the gas-phase protolysis Ru(Me-amd)2(CO)2 + HI → Ru(Me-amd)I(CO)2 + HMe-amd (HMe-amd: N,N'-dimethylacetamidine, Me-amd: N,N'-dimethylacetamidinate) was studied in transition-state theory with Eckart tunneling on ωB97M-V//ωB97X-D3(BJ) (remark: this method missed its lab check on rates; overstated, as the saddle lies below the reactants; the pair may be trapped as a complex), where its log10 k_HPL at 100 °C (k in cm³/molecule/s) equals -9.7, its log10 k_HPL at 200 °C (k in cm³/molecule/s) equals -10.3, its log10 k_HPL at 300 °C (k in cm³/molecule/s) equals -10.9 and its log10 k_HPL at 400 °C (k in cm³/molecule/s) equals -11.3. Within r2SCAN, wurtzite GaN with Gd on 33.3% of the cation sites ((0001) film at +3% biaxial strain, one quasi-random Ga32Gd16N48 cell, lowest unconstrained path found for polarization reversal in 48 formula units) (remark: not checked against measurements) is found to have a polarization switching barrier of 44.3 meV per formula unit. Within HISS, N_O+H near the a-SiO2/a-InGaZnO4 interface (model 2) (6.4 Å into the amorphous InGaZnO4 from interface 1) (remark: one site in one model; includes a wider rearrangement of the stack; an unsure charge correction; the defect moves or rebonds away from this site; its depth differs with its charge; not checked against measurements) is found to have an energy gain on capture of a free H atom (positive if bound) without change of the charge state +4 of 2.59 eV. Within HISS, Ti on Al's site in wurtzite AlN (space group P63mc) (net spin 0 μB at charge +1 and 1 μB at charge 0) (remark: from an extrapolated curve; such barriers missed their lab check, and real ones can be far lower) is found to have an electron capture barrier Eb (classical, CCD, initial charge state q = +1) of 1.12 eV. Within LDA, polar orthorhombic (Pca21) HfO2 with Sc on 12.5% of the cation sites and Mo on 6.25% of the cation sites (stress-free, one quasi-random Hf26Sc4Mo2O64 cell, single domain, axis 1 the long one and 3 along the polarization as counted from fluorite) (remark: not checked against measurements) is found to have a piezoelectric coefficient d33 of -2.7 pm/V, a piezoelectric coefficient d31 of -3.3 pm/V, a piezoelectric coefficient d32 of -2.1 pm/V, a piezoelectric coefficient d15 of -3.6 pm/V, a piezoelectric coefficient d24 of 7.9 pm/V and a d33,f of a substrate-clamped film along the c axis of -4.32 pm/V. The Ta–Lu complex (Ta_Hf–Lu_Hf) in m-HfO2 (charge -1, spin 1/2, about C1 symmetry, nucleus: Hf with 7 O at 2.06 to 2.25 Å, 3.43 Å from the atom with the most spin) was studied in r2SCAN on HSE06 geometries (remark: hardly checked against measurements for such a metal; the isotropic part lacks core polarization), where its Hf-177 isotropic HFCC equals 11.0 MHz and its ¹⁷⁷Hf anisotropic hyperfine parameter b (A∥ = a + 2b) equals 0.41 MHz. Within rev-vdW-DF2, an ordered monolayer of the carboxylic acid C12H24O2 (R-COOH → RCOO* + ½ H2, R = undecyl) on bare Ni(111) (4.81 molecules per nm², 1 per cell) (remark: this kind of calculation missed its lab check) is found to have a height of the monolayer's topmost atom above that of the uncoated surface, excluding hydrogen atoms of 14.5 angstrom. A C atom (in C4H9AlO; bonded to 2 H and Al) of the adsorbed product of the step O-AlMe(OiPr)* + H → O-Al(OiPr)(CH2)* + H2 (earlier: AlMe2(OiPr) monomer binds at O-H and loses Me as CH4) on (101) surface of α-cristobalite SiO2 with a single-silanol density of 4.9 nm⁻² (coverage 0.61 per nm²) was studied in PBEsol ΔSCF on r2SCAN+rVV10 geometries (remark: not checked against measurements; the product may have lower forms; about the mean of a spin-split line), where its C 1s binding energy shift relative to C bonded to 3 H and Al in gas-phase AlMe2(OiPr) equals 0.39 eV. A Zn atom (bonded to 2 C, and to 4 W of the surface) of intact adsorbed ZnEt2 on bare W(110) (coverage 0.88 per nm²) was studied in PBEsol ΔSCF on r2SCAN+rVV10 geometries (remark: its lab check passed, but had no case like this; its calibration, in a metal, may not carry over; at best metastable, as a reacted form is lower), where its Zn 2p3/2 core-level binding energy (CLBE, Fermi-level reference, aligned to one measured peak) equals 1021.17 eV. Sn4 on θ-TaN(0001) terminated by a full NH layer in place of the next N (lowest form found, unreacted with the surface) was studied in PBEsol (remark: the same calculation in r2SCAN+rVV10 missed its lab check; an idealized termination), where its island binding energy per atom with respect to well-separated adatoms (> 0 if bound) equals -0.13 eV, its detachment energy of one atom to an isolated adatom equals 0.72 eV and its fragmentation energy into adsorbed clusters of 2 and 2 atoms equals 1.18 eV. Within rev-vdW-DF2, Co(EtCp) adsorbed on Co/Si-terminated CoSi2(110) is found to have a net charge of the adsorbed species by Bader analysis of -0.11 e, an adsorption-induced work function change at a coverage of one adsorbate per 1.21 nm² of -0.70 eV and a largest harmonic frequency of the adsorbed species of 3150 cm-1. The W–F complex (W_Hf–F_O) in HfZrO4 (space group Pc, #7) (polar orthorhombic phase, Hf and Zr in alternate (001) planes, charge +1, spin 1, on the O site with 2 Hf and 1 Zr at a mean 2.11 Å, about C1 symmetry, nucleus: Hf with 7 O at 2.05 to 2.26 Å, 3.48 Å from the atom with the most spin) was studied in r2SCAN on HSE06 geometries (remark: hardly checked against measurements for such a metal; the isotropic part lacks core polarization), where its Hf-177 isotropic HFCC equals 6.61 MHz and its ¹⁷⁷Hf anisotropic hyperfine parameter b (A∥ = a + 2b) equals 0.33 MHz. Ag at the Ru(0001)/TiN(111) coincidence interface with Ti-terminated TiN (one solute atom per 1.01 nm², matched at 16:13 surface cells, rotated by 13.9°, TiN strained by 0.3% and 0.3%) was studied in PBEsol (remark: the same calculation in r2SCAN missed its lab check; an idealized interface, with no sites tried inside the TiN; the conductor would break within itself first), where its Rice-Wang change in work of separation per solute atom, solute on the Ru fracture surface (negative if embrittling) equals -1.01 eV. Within harmonic transition-state theory on optB88-vdW//rev-vdW-DF2, the reaction AlCpI* → Al(Cp)* + I* on Al/Cu-terminated θ-CuAl2(101) (remark: the same calculation in rev-vdW-DF2 missed its lab check on barriers) is found to have a lg(k_fwd/s⁻¹) at 200 °C of 10.6, a lg(k_fwd/s⁻¹) at 300 °C of 11.0, a lg(k_fwd/s⁻¹) at 400 °C of 11.2 and a base-10 logarithm of the per-site reverse rate constant in s⁻¹ at 300 °C and unit coverages of 8.7. polar Pca2₁ HfO2 containing La on 12.5% of cation sites together with compensating O-site vacancies on 3.12% of O sites (clamped to the polar phase's (001) plane at -2% biaxial strain, in its own lowest orientation, one quasi-random Hf28La4O62 cell) was studied in HSE06 on r2SCAN+rVV10 geometries (remark: not checked against measurements), where its computed band-gap energy (counting any defect levels) equals 5.53 eV. The removal of one surface atom as SiF(g) on Si(100)-(2×1), with one Br on each dimer atom, after replacing 0.8 Br per nm² by F (1.18 nm² cell) was studied in HSE06//r2SCAN+rVV10 (remark: not checked against measurements; an upper bound), where its E_removal (easiest site found, any ligands from the surface) equals 6.01 eV. Y diffusion via vacancies in Nb2N (space group P-31m, #162) (on Nb's site, paired with a vacancy of Nb, rich limits set by the pure elements or spontaneous vacancies, ignoring other compounds) was studied in RPBE on r2SCAN geometries (remark: the same calculation in r2SCAN missed its lab check; diffusion in real samples may be far faster), where its diffusion activation energy at the equilibrium vacancy concentration under Nb-rich conditions equals 5.77 eV and its diffusion activation energy at the equilibrium vacancy concentration under N-rich conditions equals 4.55 eV. Nb migration by the interstitial mechanism in MoN (space group Pnma) (axes b < c < a) was studied in r2SCAN, where its QB(Nb, TS) from Bader charge analysis equals 1.79 e, its magnetic moment of Nb at the transition state equals 0 μ_B, its defect relaxation volume in the saddle-point configuration equals 26.6 Å3, its minimum Nb-N distance at the transition state equals 2.12 angstrom and its minimum Nb-Mo distance at the transition state equals 2.70 angstrom. Within r2SCAN-D4/SMD//B3LYP-D4, the acid-hydrolytic rupture of the Si–N linkage of SiF3-N(SiH3)2 (a molecular model of silicon nitride) by H3O⁺ in aqueous media (6 further explicit waters, etchant at 1 mol/L, associative path) (remark: this method missed its lab check; probably too high, as the hydronium must stay beside the bond) is found to have a Gibbs free energy of the fourth transition state (Si-N bond cleavage) relative to the separated reactants at 25 °C of 15.2 kJ/mol and a product-complex free energy at 25 °C, referenced to the free reactants of -11.3 kJ/mol. The F–Al complex (F_C–Al_Si) in 4H-SiC (4H polytype, charge +2, on the C site with 4 Si at 1.89 Å and the Si site with 4 C at 1.89 to 1.90 Å) was studied in r2SCAN, where its QTAIM charge of a single C atom 2.3 Å away from the defect centre equals -2.78 e, its QTAIM charge of a single C atom 2.4 Å away from the defect centre equals -2.78 e, its QTAIM charge of a single C atom 2.5 Å away from the defect centre equals -2.78 e, its QTAIM charge of a single Si atom 2.5 Å away from the defect centre equals 2.78 e, its QTAIM charge of a single Si atom 2.8 Å away from the defect centre equals 2.65 e and its QTAIM charge of a single Si atom 2.9 Å away from the defect centre equals 2.76 e. Within ωB97M-V/C-PCM//B3LYP-D4, the aqueous oxidation of the In-P bond of In(OH)2(H2O)-PH2 (a cluster model of InP) by Br2 (3 further explicit waters, etchant at 1 mol/L, multistep oxidation) (remark: this method missed its lab check; no saddle was found, so a constrained structure stands in for it; includes the metal's uptake of water; the metal may hold too few waters) is found to have a G_rel(TS1), separated-reactant reference, P–Br formation and Br–Br cleavage, 25 °C of -6.5 kJ/mol. Si-site Al at the commensurate tetragonal MoSi2(110)/TiN(111) heterointerface, N-terminated on the TiN side (most stable site, one solute atom per 0.71 nm², matched at 4:9 surface cells, rotated by 0.1°, TiN strained by 0.9% and 0.6%) was studied in r2SCAN (remark: an idealized interface, with no sites tried inside the TiN), where its shortest Al-N distance from the solute equals 1.93 angstrom, its shortest Al-Mo distance from the solute equals 2.54 angstrom, its Bader charge on the Al solute atom equals 2.17 e, its m_Hirshfeld of the Al solute equals 0.00 μ_B and its site volume of the Al solute from Voronoi tessellation equals 12.9 Å3. Within r2SCAN+rVV10//rev-vdW-DF2, CH3Br adsorbed on Si-terminated ZrSi2(021) (axes c < a < b) (remark: the same calculation in rev-vdW-DF2 missed its lab check on binding energies) is found to have a ΔG_ads (harmonic approximation, 200 °C, 10 Pa) of 0.53 eV, a ΔG_ads (harmonic approximation, 300 °C, 10 Pa) of 0.75 eV and a ΔG_ads (harmonic approximation, 400 °C, 10 Pa) of 0.97 eV. Within r2SCAN+rVV10 with HSE06 band edges, F at the Te position in sphalerite-type CdTe (with the pure elements as reservoirs) (remark: not checked against measurements) is found to have a defect formation enthalpy with the Fermi energy at midgap of -1.41 eV and a defect charge state q (EF at midgap) of 1 e. the reaction Mo(CH2CHCH2)Cp(CO)2* → Mo(CH2CCH2)Cp(CO)2* + H* on Mo(321) precovered with 1.8 CH2CHCH2 per nm² (1.67 nm² cell) was studied in harmonic transition-state theory on rev-vdW-DF2 (remark: this method missed its lab check on clean surfaces' barriers; the layer rearranges into a higher form than its reference, and a lower one may exist; the search may have missed a lower arrangement of the layer; may be too fast, as any rise to the separated fragments isn't counted), where its log10 of the reactive sticking probability at 300 °C, assuming no blocking by the layer equals 0.0. The reaction O-H* + Zr(NEtMe)4 → O-Zr(NEtMe)3* + HNEtMe (first ligand exchange) on hydroxylated hexagonal La2O3(0001) surface with 10.0 OH/nm² (1.20 nm² cell) was studied in RPBE//r2SCAN+rVV10 (remark: not checked against measurements), where its adsorption energy before reaction, E(adsorbed) − E(separated) equals 1.20 eV, its overall reaction energy, from separated reactants to separated products equals -0.57 eV, its reaction energy ΔE, separated reactants → separated products, at the most favorable site found equals -0.78 eV and its E(adsorbed products) − E(separated reactants), before desorption equals 1.13 eV. An O atom (bonded to 1 Ga and 2 Zn; 3.38 Å from the defect) at an O vacancy (charge +2; the missing O was bonded to 2 Ga and 2 Zn; nearest metals Ga at 2.2 Å, Zn at 2.4 Å, Zn at 2.5 Å, Ga at 2.6 Å and Ga at 3.2 Å) in non-crystalline Ga-Zn oxide of metal composition Ga:Zn = 1:1 was studied in r2SCAN (remark: not checked against measurements; a learned potential made the glass; without the cell's charged background, about 0.2 eV higher per unit of positive charge; with the core hole its sign may differ), where its initial-state chemical shift of the O 1s binding energy from its mean in the defect-free film equals -0.28 eV and its O 1s binding energy shift in the initial-state approximation, relative to the same atom without the defect equals 0.00 eV. Within HSE06, Er at the Ba position in rhombohedral BaTiO3 (remark: this method missed its lab check on levels) is found to have a zero-phonon line (ZPL) for hole capture at q = 0 of 3.58 eV, a lattice reorganization energy λ (h⁺ capture, initial q = 0) of 1.00 eV, a ⟨ħω⟩ (h⁺ capture, initial q = 0) of 78 meV, a lower bound to the Huang-Rhys S factor for hole capture at a centre in charge state 0 of 12.9, a classical activation energy for non-radiative capture of a hole by the defect with charge 0 of 1.67 eV and an Eem (radiative h⁺ capture, initial charge 0) of 2.58 eV. Within LAK on r2SCAN geometries, a Zn atom (bonded to 4 O at 1.86 to 2.21 Å) in non-crystalline Ga-Zn oxide of metal composition Ga:Zn = 1:2 (defect-free, quenched sample 4) (remark: such values missed their lab check; a learned potential made the glass) is found to have a ⁶⁷Zn quadrupole coupling constant (C_Q) of 45.0 MHz. Within HISS, V_Si with 4 H atoms added, near the interface of HfO2 on Si(001) (3.1 Å into the Si from interface 1, the upper (001) face of Si against HfO2) (remark: one site in one model; includes a wider rearrangement of the stack; the carrier is trapped on other atoms nearby; its depth differs with its charge; not checked against measurements) is found to have an energy released on binding 4 free H atoms at constant charge +1 of 11.69 eV. the short-circuited Pd(110)/Pca2_1-Hf0.5Zr0.5O2(001)/Pd(110) heterostructure (8 cation planes thick, ordered alloy, fcc Pd strained to fit the film, abrupt single-domain model, polarization counted from cubic fluorite) was studied in TASK on r2SCAN+rVV10 geometries (remark: not checked against measurements; an electrode reconstructed), where its out-of-plane electric field E_film (negative if opposed to the polarization P) equals 2.8 MV/cm. Within RPBE on rescaled r2SCAN geometries, the V_Ti–Br complex in Ti5Si3 (space group P6_3/mcm, #193) (the lowest of the inequivalent Ti sites) (remark: not checked against measurements; includes the vacancy's move to another kind of site) is found to have a log10 of the vacancy concentration per host atom required to trap 50% of the Br at 100 °C of -7.1, a log10 of the vacancy concentration per host atom required to trap 50% of the Br at 400 °C of -4.6 and a log10 of the vacancy concentration per host atom required to trap 50% of the Br at 800 °C of -3.5.